Compound & Symmetry & Theory & Result & experimental value \\
\hline
monoclinic Pd$_{4}$Sn$_{3}$Ge & Pm & r2SCAN & Pd 4d PDOS at E$_{F}$ (states/eV/Pd atom) 0.15; Sn 5s PDOS at E$_{F}$ (states/eV/Sn atom) 0.073; Sn 5p PDOS at E$_{F}$ (states/eV/Sn atom) 0.26; Ge 4s PDOS at E$_{F}$ (states/eV/Ge atom) 0.087; Ge 4p PDOS at E$_{F}$ (states/eV/Ge atom) 0.28 & - \\
monoclinic rubidium dihydrogen phosphate & P2$_{1}$/c & r²SCAN shifted to the HSE06 gap & refractive index n (λ → ∞) 1.51; ε$_{inf}$ 2.28; n at 589 nm 1.52; Δn(λ → ∞) 0.026; Δn at 589 nm 0.027; constringence 87 & RbH2PO4 (I-42d): refractive index 1.4791 (at 589 nm, along c) \\
hexagonal ScCuGa & P-6m2 & r2SCAN & minimum copper–gallium bond distance d$_{min}$ 2.43 Å; minimum scandium–copper bond distance d$_{min}$ 2.91 Å & - \\
C20H13BrClN3O & P-1 & r²SCAN+rVV10 & modulus of the bromine nuclear quadrupole coupling e²Qq/h 548 MHz; highest Br NQR frequency 274 MHz; main component V$_{zz}$ of the EFG tensor at Cl 34.6 ×10²¹ V/m²; asymmetry parameter η of the Cl EFG tensor 0.18; modulus of the chlorine nuclear quadrupole coupling e²Qq/h 68.3 MHz; highest Cl NQR frequency 34.3 MHz & - \\